Calculated properties

With HSE06 ΔSCF on r2SCAN geometries, we obtain for Mg on Zr's site next to Sc on Zr's site in monoclinic ZrO2 in P21/c (charge -1, atom: Mg with 7 O at 2.04 to 2.32 Å, part of the defect) (remark: such values missed their lab check, which had only other elements; the frozen core may make Mg's shifts 10 to 20% too large) a Mg 2p core-level shift with respect to Mg_Zr in the -2 charge state of 0.36 eV. With PBEsol ΔSCF on r2SCAN geometries, we obtain for B on N's site next to Mg on B's site in h-BN in P63/mmc (at the measured lattice, charge +1, atom: Mg with 5 N at 2.26 to 2.69 Å and 7 B at 2.30 to 2.68 Å, part of the defect) (remark: such values missed their lab check, which had only other elements; the frozen core may make Mg's shifts 10 to 20% too large; less sure, as charge may have moved towards the hole) a Mg 2p core-level shift with respect to Mg_B in the -1 charge state of 4.69 eV.